Simulation summary

When Pb3SnSe3Te (P4mm) is calculated with PET-OMat-S (machine-learned potential), the mean atomic volume is 31 Å3/atom.

We ran r2SCAN meta-GGA on neutral V_Al in tetragonal AlMg4Sn (P4/mmm, no. 123) (supercell of 24 atoms) and found that its density of states within about 0.4 eV of the Fermi energy is 0.271 states/eV per atom.

We ran r2SCAN+SOC on a monoclinic C2HfN2Nb3(010) slab (Cm, no. 8) (7.7 Å slab) (remark: doubtful: it includes the strain energy of another functional's geometry) and found that its γ_surf is 3.0 J/m^2.

We ran v2-sregTM on monoclinic S5Se3TaW3 (Pm, no. 6) and found that its density of states within about 0.4 eV of the Fermi energy is 0.226 states/eV per atom.

When trigonal Pt3Se10SnZr (P3m1, no. 156) is calculated with optB86b-vdW, the density of states within about 0.4 eV of the Fermi energy is 0.193 states/eV per atom.

We ran DFT (PBEsol) on a film with its surfaces parallel to the (11-20) planes of radium oxide (slab thickness of about 12 Å) and found that its conduction band minimum below the vacuum level is 1.0 eV.

We ran EAM (force field) on a monoclinic Ag3Al(100) slab (C2/m, no. 12) (8.0 Å slab) and found that its γ_surf is 1.0 J/m^2.

We ran MS-PBEl on neutral V_P (site 2 of 3) in triclinic Al2Ga2NP3 (P1, no. 1) (relative to the pure elements, supercell of 32 atoms) (remark: doubtful: it includes the strain energy of another functional's geometry) and found that its defect formation enthalpy ΔH_f is 2.6 eV.